First-principles data

LAK on r2SCAN geometries run on amorphous Ga-Zn-O with Ga:Zn = 1:2, Zn atom (bonded to 4 O at 1.93 to 2.02 Å), defect-free, quenched sample 3 (remark: such values missed their lab check; a learned potential made the glass) finished: QCC C_Q for Zn-67 = 25.4 MHz
r2SCAN with HSE06 band edges run on cubic Sc2O3 (space group Ia-3), Pt on Sc's site, on the 24d site with 6 O neighbours at a mean 2.12 Å (remark: spin-orbit coupling matters here, and is left out; less sure for a partly filled d or f shell; the host's gap may be too narrow) finished: (2+/+) defect level above the top of the valence band = 1.00 eV, (2+/+) defect level below the bottom of the conduction band = 4.69 eV, (-/3-) defect level above the top of the valence band = 4.05 eV, (-/3-) defect level below the bottom of the conduction band = 1.65 eV